crystal  space group  method  result  measured
NbWTe4  Cmm2  HSE06  electronic DOS in a window of about ±0.2 eV centered on the Fermi energy 0.324 states/eV per atom  -
AlNiRu2  Fm-3m  optPBE-vdW  volume per atom 13.1 Å3/atom  -
GeS2  P4_2/nmc  rVV10  B0 35 GPa  GeS2 (amorphous): bulk modulus 13.5 GPa
Y2Cu2Ge  Cmmm  PBEsol  volume per atom 19.0 Å3/atom  -